PBEsol (partly with r2SCAN force constants) + T-matrix and Boltzmann transport gives interstitial N in diamond cubic Si (Fd-3m) (neutral, 1 unpaired electron, 1e20 defects/cm³) (remark: the same calculation in r2SCAN missed its lab check; leaves out scattering by the defect's spin or reorientation; from a small supercell, whose images affect the defect strongly) a phonon heat conductivity at a temperature of 200 K of 115 W m⁻¹ K⁻¹, a phonon heat conductivity at a temperature of 400 K of 56.5 W m⁻¹ K⁻¹ and a phonon heat conductivity at a temperature of 600 K of 38.5 W m⁻¹ K⁻¹.